{"formula": "ordered Sr1.5Ca1.5Sn5", "sg": "C2, #5", "xc": "LDA", "remark": "doubtful: it includes the strain energy of another functional's geometry", "energy of formation [eV per atom]": -0.60}
{"formula": "NiCuIr2", "sg": "Pmm2, #25", "xc": "PET-OMat-S (machine-learned potential)", "energy of mixing from IrNi and IrCu in the Pmmn structure [meV/atom]": 15.37}
{"formula": "HfV2O7", "sg": "Pa-3", "case": "Ge substituting for V, 1 in 8", "xc": "SCAN+rVV10", "net spin moment of the cell [μB]": 1, "largest spin moment on one atom [μB]": 0.113}
{"formula": "tetradymite-type Bi2Se2Te", "case": "Pt_Bi, sublattice concentration 1/14", "xc": "r2SCAN+D3(BJ)", "remark": "doubtful", "substitution energy [eV]": 1.22}